Calculated properties

We ran r²SCAN+rVV10 on Ba8GaN2 in C2/m and found that its zz component of the Ga electric-field-gradient tensor in its principal axis system is 2.35 ×10²¹ V/m², its gallium electric field gradient (EFG) asymmetry parameter is 0.21, its absolute value of eQV_zz/h at the gallium nucleus is 9.70 MHz, its highest pure quadrupole resonance frequency of gallium is 4.89 MHz, its zz component of the N electric-field-gradient tensor in its principal axis system is -0.42 ×10²¹ V/m² and its nitrogen electric field gradient (EFG) asymmetry parameter is 0.72.
When ZnRhF6 in R-3 is calculated with DFT-r2SCAN, the zz component of the Zn electric-field-gradient tensor in its principal axis system is -0.78 ×10²¹ V/m², the zinc electric field gradient (EFG) asymmetry parameter is 0.00, the absolute value of eQV_zz/h at the zinc nucleus is 2.30 MHz, the highest pure quadrupole resonance frequency of zinc is 0.689 MHz, the zz component of the Rh electric-field-gradient tensor in its principal axis system is 23.7 ×10²¹ V/m² and the rhodium electric field gradient (EFG) asymmetry parameter is 0.00.
We ran DFT-r2SCAN on BaCaAuN in Cmcm and found that its zz component of the Ba electric-field-gradient tensor in its principal axis system is 10.8 ×10²¹ V/m², its barium electric field gradient (EFG) asymmetry parameter is 0.18, its absolute value of eQV_zz/h at the barium nucleus is 61.4 MHz, its highest pure quadrupole resonance frequency of barium is 30.9 MHz, its zz component of the Ca electric-field-gradient tensor in its principal axis system is -4.22 ×10²¹ V/m² and its calcium electric field gradient (EFG) asymmetry parameter is 0.90.
We ran r²SCAN+rVV10 on Cs2CdSiSe4 in Fddd and found that its zz component of the Si electric-field-gradient tensor in its principal axis system is 0.14 ×10²¹ V/m², its silicon electric field gradient (EFG) asymmetry parameter is 0.95, its zz component of the Se electric-field-gradient tensor in its principal axis system is 23.2 ×10²¹ V/m² and its selenium electric field gradient (EFG) asymmetry parameter is 0.87.
We ran r²SCAN+U+rVV10 on CuMn3Cl8 in C2/m and found that its zz component of the Cu electric-field-gradient tensor in its principal axis system is 19.3 ×10²¹ V/m², its copper electric field gradient (EFG) asymmetry parameter is 0.06, its absolute value of eQV_zz/h at the copper nucleus is 103 MHz and its highest pure quadrupole resonance frequency of copper is 51.5 MHz.
We ran r²SCAN+U on Fr2CoF5 in Pmmm and found that its zz component of the Co electric-field-gradient tensor in its principal axis system is 19.5 ×10²¹ V/m², its cobalt electric field gradient (EFG) asymmetry parameter is 0.71, its absolute value of eQV_zz/h at the cobalt nucleus is 198 MHz and its highest pure quadrupole resonance frequency of cobalt is 40.2 MHz.
We ran DFT-r2SCAN on K3NiO2 in P42/mnm and found that its zz component of the Ni electric-field-gradient tensor in its principal axis system is -16.4 ×10²¹ V/m², its nickel electric field gradient (EFG) asymmetry parameter is 0.99, its absolute value of eQV_zz/h at the nickel nucleus is 64.1 MHz, its highest pure quadrupole resonance frequency of nickel is 36.9 MHz, its zz component of the O electric-field-gradient tensor in its principal axis system is -4.05 ×10²¹ V/m² and its oxygen electric field gradient (EFG) asymmetry parameter is 0.31.
We ran r²SCAN+U on FeO in C2/c and found that its zz component of the Fe electric-field-gradient tensor in its principal axis system is 13.6 ×10²¹ V/m², its iron electric field gradient (EFG) asymmetry parameter is 0.10, its zz component of the O electric-field-gradient tensor in its principal axis system is -0.96 ×10²¹ V/m², its oxygen electric field gradient (EFG) asymmetry parameter is 0.33, its absolute value of eQV_zz/h at the oxygen nucleus is 0.595 MHz and its highest pure quadrupole resonance frequency of oxygen is 0.175 MHz.
When CsYFeS3 in P21/m is calculated with r²SCAN+rVV10, the zz component of the Fe electric-field-gradient tensor in its principal axis system is -4.22 ×10²¹ V/m² and the iron electric field gradient (EFG) asymmetry parameter is 0.92.
We ran r²SCAN+rVV10 on AgBr4Cl in P-1 and found that its zz component of the Ag electric-field-gradient tensor in its principal axis system is 1.89 ×10²¹ V/m², its silver electric field gradient (EFG) asymmetry parameter is 0.91, its zz component of the Cl electric-field-gradient tensor in its principal axis system is 28.7 ×10²¹ V/m², its chlorine electric field gradient (EFG) asymmetry parameter is 0.58, its absolute value of eQV_zz/h at the chlorine nucleus is 56.7 MHz and its highest pure quadrupole resonance frequency of chlorine is 29.9 MHz.
We ran DFT-r2SCAN on LaIrAs2 in Cmcm and found that its zz component of the La electric-field-gradient tensor in its principal axis system is 3.04 ×10²¹ V/m², its lanthanum electric field gradient (EFG) asymmetry parameter is 0.29, its absolute value of eQV_zz/h at the lanthanum nucleus is 15.2 MHz and its highest pure quadrupole resonance frequency of lanthanum is 3.22 MHz.
We ran DFT-r2SCAN on La5YN4 in C2/m and found that its zz component of the Y electric-field-gradient tensor in its principal axis system is 1.51 ×10²¹ V/m² and its yttrium electric field gradient (EFG) asymmetry parameter is 0.88.
We ran DFT-r2SCAN on Sr2PdAl2 in C2/c and found that its zz component of the Sr electric-field-gradient tensor in its principal axis system is 6.12 ×10²¹ V/m², its strontium electric field gradient (EFG) asymmetry parameter is 0.96, its absolute value of eQV_zz/h at the strontium nucleus is 45.1 MHz, its highest pure quadrupole resonance frequency of strontium is 6.93 MHz, its zz component of the Pd electric-field-gradient tensor in its principal axis system is 7.49 ×10²¹ V/m² and its palladium electric field gradient (EFG) asymmetry parameter is 0.91.
When BaLa2CrO5 in Immm is calculated with r²SCAN+U, the zz component of the Ba electric-field-gradient tensor in its principal axis system is -7.35 ×10²¹ V/m², the barium electric field gradient (EFG) asymmetry parameter is 0.73, the absolute value of eQV_zz/h at the barium nucleus is 42.0 MHz, the highest pure quadrupole resonance frequency of barium is 22.7 MHz, the zz component of the La electric-field-gradient tensor in its principal axis system is -9.07 ×10²¹ V/m² and the lanthanum electric field gradient (EFG) asymmetry parameter is 0.84.
When LiNpMo2O8 in C2 is calculated with r²SCAN+U, the zz component of the Li electric-field-gradient tensor in its principal axis system is -0.06 ×10²¹ V/m², the lithium electric field gradient (EFG) asymmetry parameter is 0.11, the absolute value of eQV_zz/h at the lithium nucleus is 0.058 MHz and the highest pure quadrupole resonance frequency of lithium is 0.029 MHz.
When Y2RhGa3 in P63/mmc is calculated with DFT-r2SCAN, the zz component of the Y electric-field-gradient tensor in its principal axis system is 1.80 ×10²¹ V/m², the yttrium electric field gradient (EFG) asymmetry parameter is 0.00, the zz component of the Rh electric-field-gradient tensor in its principal axis system is 4.42 ×10²¹ V/m², the rhodium electric field gradient (EFG) asymmetry parameter is 0.00, the zz component of the Ga electric-field-gradient tensor in its principal axis system is -7.36 ×10²¹ V/m² and the gallium electric field gradient (EFG) asymmetry parameter is 0.37.